When AgK5I4 (I4/mmm) is calculated with HSE06 hybrid DFT, the theoretical minimum direct band gap is 2.39 eV, the theoretical Eg (with SOC) is 2.07 eV and the theoretical minimum direct band gap with spin-orbit coupling is 2.39 eV. When YHoNa2Se4 (P2/m) is calculated with HSE06 hybrid DFT (remark: 4f levels left out), the theoretical minimum direct band gap is 2.65 eV.